Ga₃AlN₂P₂ (space group P3m1) by DFT (PBEsol) → elastic constant C44 51.91 GPa, Poisson's ratio (Hill average) 0.279, Vickers hardness (empirical estimate) 9.003 GPa, longitudinal speed of sound in a polycrystal 6.624 km/s, transverse speed of sound in a polycrystal 3.667 km/s, elastic Debye temperature 490.3 K
Hg₃SeTe₂ (space group P3m1) by PET-OMat-S+D3(BJ) (machine-learned potential) → elastic constant C44 10.69 GPa, Poisson's ratio (Hill average) 0.362, longitudinal speed of sound in a polycrystal 2.712 km/s, transverse speed of sound in a polycrystal 1.263 km/s, elastic Debye temperature 131.6 K
Ga7N2P5 (space group R3m) by PET-OMat-S (machine-learned potential) → elastic constant C44 45.97 GPa
InSc₂AlSe₆ (space group R3) by MACE-MPA-0 (machine-learned potential) → elastic constant C44 21.94 GPa, Poisson's ratio (Hill average) 0.332, longitudinal speed of sound in a polycrystal 4.323 km/s, transverse speed of sound in a polycrystal 2.169 km/s, elastic Debye temperature 251.0 K
CsHg4As3 (space group P4/mmm) by PET-MAD-S 1.6 (machine-learned potential) (remark: doubtful: it relaxed to a cell whose proportions differ from the given one's by over 8%) → elastic constant C44 8.53 GPa, Poisson's ratio (Hill average) 0.325, longitudinal speed of sound in a polycrystal 2.095 km/s, transverse speed of sound in a polycrystal 1.067 km/s, elastic Debye temperature 116.0 K
GaAlP₂ (space group P4̄m2) by GFN1-xTB (tight binding) → elastic constant C44 47.84 GPa
NiRu₂ (space group I4/mmm) by MACE-MPA-0 (machine-learned potential) → elastic constant C44 147.4 GPa, Poisson's ratio (Hill average) 0.278, longitudinal speed of sound in a polycrystal 6.220 km/s, transverse speed of sound in a polycrystal 3.450 km/s, elastic Debye temperature 485.0 K
CuZn₅Te₆ (space group P3m1) by PET-OMat-S (machine-learned potential) → elastic constant C44 14.18 GPa
PbZnSeTe (space group P3m1) by DFT (PBE) → elastic constant C44 -4.08 GPa
GeSSe (space group P3m1) by PET-MAD-S 1.6+D3(BJ) (machine-learned potential) → elastic constant C44 8.83 GPa, Poisson's ratio (Hill average) 0.290
cubic LaH₂ by optB88-vdW → elastic constant C44 49.26 GPa, Poisson's ratio (Hill average) 0.287, longitudinal speed of sound in a polycrystal 4.739 km/s, transverse speed of sound in a polycrystal 2.589 km/s, elastic Debye temperature 348.3 K [measured: Debye temperature 243 K]
Cd₃SSeTe (space group P3m1) by Stillinger-Weber (force field) → elastic constant C44 26.49 GPa, Poisson's ratio (Hill average) 0.268, longitudinal speed of sound in a polycrystal 3.947 km/s, transverse speed of sound in a polycrystal 2.223 km/s, elastic Debye temperature 240.7 K
TaNbN₂ (space group P3m1) by PET-OMAD-S (machine-learned potential) → elastic constant C44 41.40 GPa
CoNiCu (space group P3m1) by SevenNet-0 (machine-learned potential) → elastic constant C44 35.44 GPa, Poisson's ratio (Hill average) 0.366, longitudinal speed of sound in a polycrystal 5.151 km/s, transverse speed of sound in a polycrystal 2.365 km/s, elastic Debye temperature 353.7 K
Ba2SnTaO6 (space group P4/mmm) by MACE-MPA-0 (machine-learned potential) → elastic constant C44 66.92 GPa, Poisson's ratio (Hill average) 0.210, longitudinal speed of sound in a polycrystal 5.131 km/s, transverse speed of sound in a polycrystal 3.109 km/s, elastic Debye temperature 414.4 K
IrCoSi4 (space group R-3m) by MACE-MPA-0 (machine-learned potential) → elastic constant C44 39.46 GPa, Poisson's ratio (Hill average) 0.399, longitudinal speed of sound in a polycrystal 5.653 km/s, transverse speed of sound in a polycrystal 2.319 km/s, elastic Debye temperature 322.1 K